- Mn5FeSn2 (space group Amm2), at 5 GPa: DFT (PBEsol) lattice constant a 4.189 Å, lattice constant b 5.317 Å, lattice constant c 9.200 Å, density 9.205 g/cm³, mean distance to the nearest neighbour 2.471 Å, shortest distance from Sn to its first shell of neighbours 2.658 Å